Simulation summary

MgIr3(SO4)6 [R3] was studied in r2SCAN, where its maximum ρλ over the transport axes equals 221 ×10⁻¹⁶ Ω m² and its transport spin polarisation equals -100 %.

Within HSE06, SrCo2(PO4)2 [P-1] is found to have a max abs(m) in Co atomic spheres of 2.56 μ_B.

Within r2SCAN, NaSnClF2 [P21/m] is found to have an atomic volume of 19.1 Å³/atom.

Au2SbTe2 [P-3m1, #164] was studied in r²SCAN+rVV10, where its partial DOS of Au 5d states at E_F per eV and Au atom equals 0.15, its partial DOS of Sb 5s states at E_F per eV and Sb atom equals 0.036, its partial DOS of Sb 5p states at E_F per eV and Sb atom equals 0.45, its partial DOS of Te 5s states at E_F per eV and Te atom equals 0.009 and its partial DOS of Te 5p states at E_F per eV and Te atom equals 0.85.

BaNi2Ga [R-3m, #166] was studied in r2SCAN, where its zz component of the Ba electric-field-gradient tensor in its principal axis system equals -19.3 ×10²¹ V/m², its Ba-site field-gradient asymmetry parameter equals 0.00, its magnitude of the Ba quadrupole coupling constant equals 110 MHz, its max. NQR freq. (Ba) equals 55.1 MHz, its zz component of the Ni electric-field-gradient tensor in its principal axis system equals 4.55 ×10²¹ V/m² and its Ni-site field-gradient asymmetry parameter equals 0.00.

Within r²SCAN+U, monoclinic WO2 [P21/c] is found to have a net spin moment of 0.00 μB per atom.

C17H14N4S [P2_1, #4] was studied in r²SCAN+rVV10, where its E(VB) − E(VB−1) equals 0.11 eV.

Within r2SCAN, GaRhTaO6 [P4_2nm, #102] is found to have a heat of formation of -2.03 eV atom⁻¹.